Simulation summary

[r²SCAN] SiC (F-43m), S_C at the C core of the 90° Shockley partial dislocation, Burgers vector 1/6⟨112⟩, line along ⟨110⟩, glide plane (111), core structure: glide set, with the double-period reconstruction, one defect per 12.3 Å of line (remark: not checked against measurements): core-site defect level (+2/+1) above bulk E_v = 0.73 eV, core-site defect level (+1/0) above bulk E_v = 1.52 eV
[HSE06 on r²SCAN geometries] GaSb (F-43m), Te_Sb at the Sb core of the 90° Shockley partial dislocation, Burgers vector 1/6⟨112⟩, line along ⟨110⟩, glide plane (111), core structure: glide set, with the double-period reconstruction, one defect per 17.3 Å of line (remark: not checked against measurements; includes the potential of a charged line, which depends on the cell; an electronic state is unsure): core-site defect level (-1/-3) above bulk E_v = 0.51 eV
[r²SCAN] GaAs (F-43m), As-core undissociated 60° dislocation with Cr on the Ga site,, Burgers vector 1/2⟨110⟩, line along ⟨110⟩, glide plane (111), core structure: glide set, with a 5/7 ring and a single period, one defect per 16.0 Å of line (remark: not checked against measurements): (+1/0) transition level above the bulk valence band maximum for the defect in bulk material = 0.17 eV, (0/-1) transition level above the bulk valence band maximum for the defect in bulk material = 0.65 eV
[r²SCAN] InP (F-43m), substitutional Ni on the In site at the In core of a Lomer dislocation, Burgers vector 1/2⟨110⟩, line along ⟨110⟩, glide plane (001), core structure: 5/7 ring, one defect per 16.7 Å of line (remark: not checked against measurements; the crystal between the cell's cores is strongly sheared): (0/-1) transition level above the bulk valence band maximum for the defect in bulk material = 0.40 eV